Computed values

crystal & space group & method & calculated band gap E$_{g}$ [eV] \\
\hline
Ca$_{3}$PbSe$_{4}$ & I4/mmm, tetragonal & DFT-HSE06 & 1.96 \\
ordered Mg$_{0.875}$Cd$_{0.125}$O & R$\bar{3}$m, rhombohedral & DFT-r2SCAN & 3.13 \\